Simulation summary

Ac2 Bi1 Cs2 Li4 Sb3 (Cm, #8) by hybrid DFT (HSE06) → mean distance between the cesium site and the 12 closest atoms 4.024 angstrom